Computed values

Calculations on WSSe (space group Pm) (-3.6% biaxial strain in the (001) plane) with GFN1-xTB (tight binding) yield an average volume per atom of 17 Å³ per atom.